When ScTiN$_{2}$ (space group No. 59) is calculated with GGA-PBE, the formation energy per atom is -1.82 eV atom⁻¹.